Calculated properties

ordered BeGeAs$_{0.5}$P$_{1.5}$ (space group Pc)
functional: r2SCAN
ΔH$_{f}$: -0.3 eV atom⁻¹

Ni$_{2}$Sn$_{5}$ (space group I4/mmm)
functional: r2SCAN
mass per unit volume: 7.89 g/cm^3
energy above the lowest-energy combination of other phases: 34 meV atom⁻¹
atomization energy per atom: 3.74 eV atom⁻¹
N(E$_{F}$): 0.42 per eV per atom

ScInTe$_{2}$ (space group R$\bar{3}$m), H in an interstitial position
functional: r2SCAN
E$_{b}$ of one added H atom: -0.86 eV
volume occupied by a single inserted H atom: 15.7 Å3
change in total cell magnetisation on addition of one hydrogen atom: 0.00 μ_B

SrLaAlO$_{4}$ (space group Cmcm)
functional: HSE06
calculated band gap: 4.6 eV